DFT results

Task: estimate the r2SCAN meta-GGA result for In substituting for Cd in CdO (space group Fm-3m) (25% In).
Answer: mean density of states in a window of roughly ±0.4 eV centred on EF 0.115 states/eV per atom